Compound & Space group & Case & Theory & Remark & Result \\
\hline
the aqueous cleavage of the Si-O bond of Si(OH)3-OGa(OH)2(H2O) (a cluster model of a silicate of Ga) by F⁻ & - & 3 further explicit waters, etchant at 1 mol/L, associative path & r²SCAN-D4/SMD//B3LYP-D4 & this method missed its lab check; a lower path may exist; the metal has fewer neighbors than in many solids, so may react far more easily than its film; the metal may hold too few waters; forms with a further bridge, which can be much lower, were left out & free energy of activation ΔG$_{act}$ (25 °C, max. rise from reactants or any prior minimum) 72.8 kJ/mol; log10 of the pseudo-first-order Eyring rate constant per bond in s⁻¹ at 25 °C and 1 mol/L etchant 0.0 \\
(Be, O)-codoped zb-Al$_{0.67}$Sc$_{0.33}$N (Be on 4.17% of cation sites, O on 4.17% of anion sites) & - & stress-free, one quasi-random Al30Sc16Be2N46O2 cell & r2SCAN & not checked against measurements & total energy difference with respect to the wurtzite phase 105.7 meV per formula unit \\
aqueous Si(NH$_{2}$)(OH)$_{2}$-OSiH$_{3}$ + HF + H$_{3}$O⁺ reaction (Si–O cleavage, silicon oxynitride cluster model) & - & 3 further explicit waters, etchant at 1 mol/L, its parts already together, associative path & r²SCAN-D4/SMD//B3LYP-D4 & this method missed its lab check; the change with temperature is unreliable; probably overstates the barrier, as another protonated group would leave first & log10 of the Eyring rate constant per bond (s⁻¹) at 80 °C and 1 M preassociated etchant 5.6 \\
PO(a) → O(a) + P(a) dissociation step on the Si-terminated NiSi$_{2}$(111) facet & - & - & optB88-vdW//rev-vdW-DF2 & not checked against measurements & energy of reaction with all species adsorbed separately 0.08 eV \\
Cr_Zr defect in a free-standing 1T-ZrS$_{2}$ monolayer & - & - & HSE06 & depends on the cell's size; one charge is never the lowest in HSE06 (negative U); such values missed their lab check & E(+1/0) - E$_{VBM}$ 0.67 eV; E$_{CBM}$ - E(+1/0) 1.38 eV; vacuum-aligned ε(+1/0) -6.43 eV \\
aqueous conversion of [Cu(C2H3N3)(H2O)2]⁺ (T-shaped, singlet, ligand bound by 1 ring N, protonated at ring N) to [Cu(C2H3N3)(H2O)]⁺ (linear, singlet, ligand bound by 1 ring N, protonated at ring N) & - & balanced by liquid water; ligand, in any protonation state: 1,2,3-triazole & ωB97M-V/SMD//B3LYP-D4 with no outer waters & not checked against measurements & standard Gibbs energy change at 25 °C -1.4 kJ/mol \\
Nb on the Ti site at the 180° ferroelectric domain wall on the (110) plane in tetragonal PbTiO$_{3}$ & - & with a and b clamped to SrTiO3, charge +1, defect at (0.5, 0.5, 0.5) of the non-polar parent's cell, one defect per 91 Å² of wall & HSE06 on r²SCAN+rVV10 geometries & not checked against measurements; uncorrected for its images' field, which can attract the wall & domain-wall binding energy of the defect (positive = bound) 0.069 eV; magnitude of the defect energy difference between the two domains 0.001 eV \\
SiH$_{2}$Cl$_{2}$* on Si-terminated C54-TiSi$_{2}$(111) with 3.7 preadsorbed N(CH$_{3}$)$_{2}$* per nm² & - & 1.36 nm² cell & rev-vdW-DF2 & an adsorbed state may be short-lived; it may split as it lands & length of the Cl–Si bond in the adsorbed state 2.06 Å; maximum Si–H bond distance in the adsorbate 1.49 Å \\
O atom adsorbed on Mo(110) at an O precoverage of 11.4 nm⁻² & - & 1.75 nm² cell & rev-vdW-DF2 & the layer rearranges into a lower form than its reference & closest O(ads)–Mo(surf) contact 1.98 Å \\
ordered Hf$_{0.5}$Zr$_{0.5}$O$_{2}$ & #7 & zirconium vacancy, net spin 1 μB at charge -3 and 0 μB at charge -4, in a metastable form at charge -4 & r2SCAN & one charge is never the lowest (negative U); such values missed their lab check & photoluminescence linewidth at 0 K for recombination of a conduction-band electron with the defect in charge state -3 0.60 eV \\
Ba-substituted perovskite SrTiO$_{3}$ (1 Ba on Sr sites per 4 formula units) & - & (001) film at -2% biaxial strain, space group Cmm2, pseudocubic axes a ≤ b, single domain at 0 K and fixed strain & PBEsol & the same calculation in r2SCAN+rVV10 missed its lab check; for one orientation of the dopants; the cell is polar, so this may be a frozen ferroelectric's response; r2SCAN+rVV10 missed a lab check of how strain shifts anatase's soft mode; omits the quantum motion that keeps real SrTiO3 non-polar & out-of-plane polarization change ΔP$_{⊥}$ under a field of 1 MV/cm applied in the softer sense 4.53 μC/cm2; out-of-plane energy storage density at 1 MV/cm (softer polarity) 2.32 J/cm³ \\
elementary step CH$_{2}$CH* → C$_{2}$H$_{2}$* + H* at the N/Ti-terminated (100) surface of TiN & - & - & optB88-vdW//rev-vdW-DF2 & not checked against measurements & energy of reaction with all species adsorbed separately 1.41 eV \\
clean W(110) & - & ordered monolayer of the sulfonic acid C12H26O3S (R-SO3H → RSO3* + ½ H2, R = dodecyl), 4.72 molecules per nm², 1 per cell & optB88-vdW on rev-vdW-DF2 geometries & not checked against measurements; noisy by about 0.05 eV & surface work function prior to functionalisation 5.07 eV \\
aqueous [MoCl(OH)3(H2O)2]⁻ & - & octahedral, quartet & ωB97M-V/SMD//B3LYP-D4 with no outer waters & a structure keeps a stray imaginary mode & partial charge on Mo from IAO population analysis 1.34 e; intrinsic atomic orbital (IAO) partial charge of the Cl ligand -0.71 e; mean q$_{IAO}$ per OH ligand -0.64 e; average IAO charge per water ligand 0.14 e; highest IAO charge on any H atom 0.433 e; atomic spin population of molybdenum 2.79 \\
AlH$_{3}$I(a) → AlH$_{3}$(a) + I(a) on the Al-terminated (110) face of Al$_{3}$Ta & - & - & rev-vdW-DF2 & this method puts whole depositions too far uphill & energy of reaction with all species adsorbed separately -0.11 eV \\
interstitial H in amorphous In-Ga-Zn oxide (In:Ga:Zn = 3:2:1) & - & 174-atom sample no. 8, Fermi level at the conduction band minimum, against ½H2 & HSE06 & a learned potential made the glass; the activation energy is too high, to judge by measurements & E$_{f}$ + E$_{m}$ (lowest formation energy, long-range migration barrier), q = +1 0.14 eV \\
amorphous GaZnO_x (Ga/Zn = 2/1) & - & O atom (bonded to 3 Ga; to 3 Ga and 1 Zn without the defect; 2.99 Å from the defect) at interstitial H (charge -1; as a hydroxyl; nearest metals Zn at 2.4 Å, Zn at 2.5 Å, Zn at 2.6 Å, Zn at 2.8 Å and Ga at 2.8 Å) & r2SCAN & not checked against measurements; a learned potential made the glass; metals trap two of the electrons, and in HSE06 such forms are almost never as stable as charge +1; includes a lasting rearrangement of the glass; without the cell's charged background, about 0.2 eV higher per unit of positive charge; with the core hole its sign may differ & O 1s binding energy shift in the initial-state approximation, relative to the O mean in the pristine film -0.75 eV; change in the atom's initial-state O 1s binding energy on introducing the defect -0.27 eV \\
one cobalt atom on an unsupported, defect-free monolayer of 1H-WSe$_{2}$ & - & - & HSE06+rVV10 on r²SCAN+rVV10 geometries & not checked against measurements & out-of-plane migration barrier through the layer from the landing site 1.16 eV \\
am-SiO$_{2}$ with a surface OH concentration of 4.1 per nm² & - & C atom (in a molecule with no bond to the surface; bonded to 3 H and C; one of 3 alike) of intact adsorbed NEt3, coverage 0.69 per nm² & r²SCAN+rVV10 & one small patch, and a learned potential made the glass; the surface is metastable, as it has a lower form; at best metastable, as a reacted form is lower & C–H bond length 1.09 Å; bond distance R(C–C) 1.52 Å; z coordinate relative to the highest non-hydrogen atom of the slab without adsorbate 1.6 Å \\
gas-phase reaction Ni(CO)3(N2) → Ni(CO)3 + N2 & - & - & PBE0-D3(BJ) & - & initial-state Ni-N bond length for the ligand that is lost 1.919 Å; total Mayer-Wiberg bond order to the leaving ligand 0.29; relaxed stretching force constant of the bond being broken 96 N/m; net Bader charge on the leaving group in the reactant -0.10 e; vertical bond dissociation energy, electronic energy only 65 kJ/mol \\
polar Pca2_1 HfO$_{2}$(001) slab between the Ti faces of two TiN(111) electrodes shorted together & - & 6 cation planes thick, rock-salt TiN strained to fit the film, abrupt single-domain model, polarization counted from cubic fluorite & r²SCAN+rVV10 & not checked against measurements; the film is so thin that its interfaces distort its middle & out-of-plane polarization change ΔP$_{z}$ from cubic fluorite to the film-center structure at zero field 55.6 μC/cm2; mid-film electric displacement 55.9 μC/cm2; ε$_{zz}$ at the film center (relative to bulk at the same in-plane lattice) -0.2 % \\
ZrSiO4 & I41/amd & Br on O's site & DD-RSH-CAM & this method missed its lab check & highest stable defect charge state 1 e; lowest thermodynamically stable charge state -1 e \\
an isolated pair of neutral F and Bi atoms & - & lowest electronic state found, head-on collision, by centre-of-mass energy & scalar-relativistic MP2 & not checked against measurements & distance of closest approach at 300 eV 0.750 Å; distance of closest approach at 1000 eV 0.527 Å; distance of closest approach at 3000 eV 0.3575 Å \\
the aqueous equilibrium [Zn(H2O)6]²⁺ + CHN4⁻ ⇌ [Zn(CHN4)(H2O)5]⁺ + H2O & - & ligand, in any protonation state: tetrazolate & r²SCAN-D4/SMD//B3LYP-D4 with no outer waters & the same calculation in ωB97M-V/SMD missed its lab check; the method's mean absolute error on like measurements is 8.8 log units & log10 K$_{assoc}$ at T = 25 °C 5.1 \\
tetragonal (P42/nmc) Hf0.5Zr0.5O2 with Ce on 37.5% of the cation sites & - & stress-free, one quasi-random Ce12Hf10Zr10O64 cell & HSE06 on r²SCAN+rVV10 geometries & the same calculation in r2SCAN+rVV10 missed its lab check & energy relative to the antipolar Pbca phase -19.6 meV per formula unit \\
wurtzite AlN & P63mc & Zn on Al's site next to interstitial H, in its lowest form at each charge & DD-r²SCAN & not checked against measurements & lowest of the three principal elastic dipole components, charge +1, Fermi level pinned to the VBM (positive = lattice dilation) 4.1 eV; intermediate principal double-force moment of the defect (elastic dipole, positive = expansive), charge +1, Fermi level at the top of the valence band 9.9 eV; P$_{1}$ in the +1 charge state for E$_{F}$ = E$_{v}$ (elastic dipole principal values ordered P$_{1}$ ≥ P$_{2}$ ≥ P$_{3}$, positive for dilatation of the crystal) 20.4 eV \\
gas-phase dissociative electron attachment e⁻ + Al(MeCp)Me → AlMe + MeCp⁻ & - & - & PBE0-D3(BJ)//ωB97X-D3(BJ) & not checked against measurements & thermochemical threshold E$_{th}$(0 K) 0.52 eV \\
4H-SiC & P63mc & interstitial Rh, in its lowest form at each charge & r2SCAN & the spin is unsure; not checked against measurements & lowest of the three principal elastic dipole components, charge +1, Fermi level pinned to the VBM (positive = lattice dilation) 15.3 eV; intermediate principal double-force moment of the defect (elastic dipole, positive = expansive), charge +1, Fermi level at the top of the valence band 24.7 eV; P$_{1}$ in the +1 charge state for E$_{F}$ = E$_{v}$ (elastic dipole principal values ordered P$_{1}$ ≥ P$_{2}$ ≥ P$_{3}$, positive for dilatation of the crystal) 24.7 eV \\
surface reaction SiH(CH$_{3}$)$_{3}$_ads → Si(CH$_{3}$)$_{3}$_ads + H_ads on single-crystal Ru(0001) & - & - & rev-vdW-DF2 & it probably has a faster way to split; the saddle is mainly another motion than the bond's breaking & Si–H distance in the transition state, breaking bond 1.50 Å; TS imaginary mode frequency with a frozen slab (absolute value) 147 cm-1; net adsorbate charge at the transition state from Bader analysis -0.02 e; ZPE correction to the forward barrier -0.01 eV \\
the gas-phase dissociative ionization e⁻ + BMeCl2 → BMeCl + Cl⁺ + 2 e⁻ & - & - & ωB97M-V//ωB97X-D3(BJ) & not checked against measurements & thermochemical threshold E$_{th}$(0 K) 18.28 eV \\
an extra Ru atom in amorphous Ti37Al27C36 & - & relaxed from the largest voids, mean over sites & PBEsol on r²SCAN geometries & not checked against measurements; a learned potential made the glass; the glass settled further at some sites & solution energy referenced to bulk Ru -0.90 eV \\
V_O near the a-HfO$_{2}$/1L-WS$_{2}$ interface & - & 1.1 Å into the amorphous HfO2 from interface 1, at a site bonded to 2 Hf & HSE06+D3(BJ) & one site in one model; one charge is only metastable; the defect moves or rebonds away from this site; a lower structure may be missing; this method missed its lab check; includes rebonding & vertical level above valence band of monolayer WS2 (charge +1 to +2) 1.19 eV; 1D configuration coordinate offset ΔQ, charge states +2/+1 14.3 amu^½ Å \\